Simulation summary

RPBE//r²SCAN+rVV10 run on pristine W(110), inhibitor layer of 1-hexyne (bound by BuCCH → C6H9* + ½ H2), slab cell with a surface area of 1.48 nm² (remark: r2SCAN+rVV10 missed its lab check on layers' densities and losses; the full layer's count is a toss-up) finished: saturation coverage (until sites run out or further molecules gain over 2.0 eV less than the first) = 4.7 molecules per nm²
rev-vdW-DF2 run on reaction Ru(tmm)* + O* → Ru* + CH2C(CH2)CH2O* on Ru(0001), tmm: trimethylenemethane (remark: this method puts whole depositions too far uphill) finished: reaction energy (each species adsorbed separately) = 0.88 eV